Simulation summary

B2GP-PLYP-D3(BJ)//ωB97X-D3(BJ) gives gaseous MoF(OH) (name: fluoro(hydroxo)molybdenum) (remark: not checked against measurements; a ground state's spin is unsure) an adiabatic electron affinity Eea of 0.93 eV and a vertical detachment energy of the anion of 1.53 eV.

ωB97M-V//ωB97X-D3(BJ) gives gaseous Y(SMe)2 (name: bis(methanethiolato)yttrium) (remark: not checked against measurements) an adiabatic electron affinity (AEA) for forming the rearranged anion of 1.09 eV.

B2GP-PLYP-D3(BJ)//ωB97X-D3(BJ) predicts that gaseous SiMe2F (name: fluorodimethylsilicon) has an adiabatic electron affinity Eea of 1.05 eV.

PBE0-D3(BJ)//ωB97X-D3(BJ) gives gaseous Zn(OH)(dmap) (name: (1-dimethylamino-2-propoxo)(hydroxo)zinc) (remark: not checked against measurements; the ion is at best metastable; a dipole-bound anion wouldn't show in this basis) an adiabatic electron affinity Eea of -0.15 eV.

CCSD(T)//ωB97X-D3(BJ) predicts that gaseous SiHCl2I (name: dichloroiodosilane) (remark: not checked against measurements) has an adiabatic electron affinity Eea of 0.88 eV and a vertical detachment energy of the anion of 2.53 eV.

ωB97M-V//ωB97X-D3(BJ) gives gaseous AcOnBu (name: butyl acetate) (remark: not checked against measurements; the ion is at best metastable) an adiabatic electron affinity EA_ad (anion fragments into a weakly bound complex) of -0.24 eV.

PBE0-D3(BJ)//ωB97X-D3(BJ) gives gaseous IrCl3(NH2) (name: amidotrichloroiridium) (remark: not checked against measurements; a ground state's spin is unsure) an adiabatic electron affinity Eea of 3.69 eV and a vertical detachment energy of the anion of 3.84 eV.

B2GP-PLYP-D3(BJ)//ωB97X-D3(BJ) gives gaseous TaCl3Br (name: bromotrichlorotantalum) (remark: not checked against measurements; a ground state's spin is unsure) an adiabatic electron affinity Eea of 1.81 eV and a vertical detachment energy of the anion of 2.19 eV.

ωB97M-V//ωB97X-D3(BJ) predicts that gaseous CF2BrCF2 (remark: not checked against measurements) has an adiabatic electron affinity EA_ad (anion fragments into a weakly bound complex) of 2.83 eV.

B2GP-PLYP-D3(BJ)//ωB97X-D3(BJ) predicts that gaseous CF3CH2 (name: 2,2,2-trifluoroethyl radical) has an adiabatic electron affinity Eea of 1.38 eV.

CCSD(T)//ωB97X-D3(BJ) gives gaseous CF2ClCF2Cl (name: 1,2-dichlorotetrafluoroethane) (remark: not checked against measurements) an adiabatic electron affinity EA_ad (pronounced bond stretching in the anion) of 0.65 eV and an anion VDE (highly stretched anion) of 2.87 eV.

ωB97M-V//ωB97X-D3(BJ) predicts that gaseous Mo(CO)3(SMe2) (name: tricarbonyl(dimethyl sulfide)molybdenum) (remark: not checked against measurements) has an adiabatic electron affinity Eea of 0.86 eV.

PBE0-D3(BJ)//ωB97X-D3(BJ) gives gaseous CH2NH2 (name: aminomethyl radical) (remark: this method's mean absolute error is over its lab check's limit; the ion is at best metastable) an adiabatic electron affinity Eea of -0.71 eV.

ωB97M-V//ωB97X-D3(BJ) predicts that gaseous MoMe(CO) (name: carbonyl(methyl)molybdenum) (remark: not checked against measurements; a ground state's spin is unsure) has an adiabatic electron affinity Eea of 0.80 eV and a vertical detachment energy of the anion of 1.12 eV.

ωB97M-V//ωB97X-D3(BJ) predicts that gaseous HfH(vinyl)2 (name: hydridodivinylhafnium) (remark: not checked against measurements) has an adiabatic electron affinity (AEA) for forming the rearranged anion of 0.62 eV.

PBE0-D3(BJ)//ωB97X-D3(BJ) predicts that gaseous SiH2Cl (name: chlorosilyl radical) (remark: this method's mean absolute error is over its lab check's limit) has an adiabatic electron affinity Eea of 1.75 eV.

r2SCAN-D4//ωB97X-D3(BJ) predicts that gaseous Si(CF3) (name: (trifluoromethyl)silicon) (remark: this method's mean absolute error is over its lab check's limit) has an adiabatic electron affinity Eea of 2.06 eV.

ωB97M-V//ωB97X-D3(BJ) predicts that gaseous SiCl3CH2SiCl2 (remark: not checked against measurements) has an adiabatic electron affinity Eea of 2.83 eV.

ωB97M-V//ωB97X-D3(BJ) gives gaseous OsO4 (name: osmium tetroxide) (remark: not checked against measurements) an adiabatic electron affinity Eea of 2.46 eV.

ωB97M-V//ωB97X-D3(BJ) gives gaseous ZrCl3(PMe3) (name: trichloro(trimethylphosphine)zirconium) (remark: not checked against measurements) an adiabatic electron affinity Eea of 1.02 eV.

PBE0-D3(BJ)//ωB97X-D3(BJ) predicts that gaseous RuClBr3 (name: tribromochlororuthenium) (remark: not checked against measurements; a ground state's spin is unsure) has an adiabatic electron affinity Eea of 3.95 eV and a vertical detachment energy of the anion of 4.34 eV.

ωB97M-V//ωB97X-D3(BJ) gives gaseous Ir(SMe2) (name: (dimethyl sulfide)iridium) (remark: not checked against measurements; a ground state's spin is unsure) an adiabatic electron affinity Eea of 0.29 eV.

B2GP-PLYP-D3(BJ)//ωB97X-D3(BJ) predicts that gaseous Ir(CO)(NO) (name: carbonyl(nitrosyl)iridium) (remark: not checked against measurements; the double hybrid and the other functionals disagree) has an adiabatic electron affinity Eea of 0.76 eV.

ωB97M-V//ωB97X-D3(BJ) predicts that gaseous TeO2Cl (name: chlorodioxotellurium) has an adiabatic electron affinity Eea of 4.45 eV.